First-principles data

When FeMgZnH₆ [F4̄3m, no. 216] is calculated with DFT-PBEsol, the low-frequency dielectric constant is 37.

We ran DFT-PBEsol on HfSiO₄ [F4̄3m, no. 216] and found that its low-frequency dielectric constant is 4. Experimentally, HfSiO4 (amorphous) has a static permittivity of 15.

We ran DFT-PBEsol on 2H-SiC [P6₃mc, no. 186] and found that its low-frequency dielectric constant is 11. Experimentally, SiC (hexagonal, P63mc) has a static permittivity of 10 (300 K).

When SnZn₂GeO₆ [R3, no. 146] is calculated with DFT-PBE (remark: doubtful), the low-frequency dielectric constant is 19.

We ran DFT-PBEsol on B₆O [R3̄m, no. 166] (uniaxial [11̄00] strain of +0.8%) and found that its low-frequency dielectric constant is 6.

When K4SnTe4 [P-43m] is calculated with DFT-PBEsol (remark: doubtful), the low-frequency dielectric constant is 9.

When Pd₃P₂S₈ [P3̄m1, no. 164] (ε_biax = -1.5% in the (0001) plane) is calculated with PBE+D3(BJ), the low-frequency dielectric constant is 8.

When CdBeSi₂P₄ [I4̄, no. 82] (pressure: 16 GPa) is calculated with DFT-PBE (remark: doubtful), the low-frequency dielectric constant is 12.